film of α-Pt2Si(100) on tetragonal CdSnAs2(100)
functional: r2SCAN+rVV10
remark: this method failed a lab check: work of separation
work of separation: 1.74 J/m²

Ca(001) on top of TiN(001)
functional: r2SCAN+rVV10
work of separation: 1.10 J/m²
work of adhesion (at most twice the metal's surface energy): 1.10 J/m²
spacing: 2.45 Å

film of tetragonal PtS(100) on tetragonal TlInTe2(110)
functional: r2SCAN+rVV10
work of separation: 0.92 J/m²
shortest distance across: 2.63 Å
interface dipole: 1.23 eV

Cr(110) on top of TiAl-ended Ti3AlN(111)
functional: r2SCAN+rVV10
work of separation: 4.62 J/m²
work of adhesion (at most twice the metal's surface energy): 4.62 J/m²
contact angle: 62 degrees
spacing: 2.21 Å

Fd-3m HfMo2(111) on Fm-3m HfO2(111)
functional: r2SCAN+rVV10
remark: this method failed a lab check: work of separation
work of separation: 2.20 J/m²

film of tetragonal Ba2ZrO4(110) on tetragonal NbO2(100)
functional: r2SCAN+rVV10
work of separation: 1.58 J/m²
shortest distance across: 1.92 Å
interface dipole: -0.94 eV

film of tetragonal AlInP2(100) [zincblende (110)] on tetragonal CuInS2(110)
functional: r2SCAN+rVV10
work of separation: 1.79 J/m²
shortest distance across: 2.24 Å
interface dipole: 0.11 eV

film of rock-salt MgO(100) on chalcopyrite AgInTe2(001)
functional: r2SCAN+rVV10
work of separation: 0.20 J/m²
shortest distance across: 3.06 Å
interface dipole: -0.33 eV

film of rock-salt MgO(100) on rhombohedral Sb2Te2Se(0001)
functional: r2SCAN+rVV10
work of separation: 0.33 J/m²
shortest distance across: 3.34 Å
interface dipole: -0.33 eV

film of cubic ScSe(100) on tetragonal Na2HgO2(001)
functional: r2SCAN+rVV10
remark: this method failed a lab check: work of separation
work of separation: 0.68 J/m²

Au(001) on top of Ni2Si(100)
functional: r2SCAN+rVV10
work of separation: 2.66 J/m²
work of adhesion (at most twice the metal's surface energy): 2.66 J/m²
spacing: 1.74 Å

Ta(110) on top of LiYF4(101)
functional: r2SCAN+rVV10
remark: this method failed a lab check: a work of adhesion's change between two substrates
work of separation: 0.67 J/m²
work of adhesion (at most twice the metal's surface energy): 0.67 J/m²
contact angle: 140 degrees